{"formula": "low-density a-InGaZnO₄ (ρ = 5.24 g/cm³)", "case": "O atom (bonded to 1 In and 2 Zn at 1.91 to 2.05 Å), pristine, quenched model 1", "xc": "r2SCAN with semicore states", "remark": "such values missed their lab check; a learned potential made the glass; the sign means little, as η is near 1", "quadrupole coupling C_Q of ¹⁷O [MHz]": -4.35}